Computed values

According to DFT (PBEsol), Mo substituting for W (site 2 of 3) in TiW3Al2C2 (P3m1) (1 in 12) has a mean density of states in a window of roughly ±0.4 eV centred on EF of 0.445 states/eV per atom.